First-principles data

When Ru substituting for Co in TaCoGe in F-43m (1 in 8) is calculated with r²SCAN, the substitution energy E_sub is 1.21 eV.

When CuSnSb2 in I-42d is calculated with r²SCAN, the unit-cell edge length a is 6.191 Å, the c-axis lattice parameter is 12.32 Å, the mass density is 5.987 g/cm³, the mean nearest-neighbour distance is 2.606 Å and the closest atom–atom distance is 2.526 Å.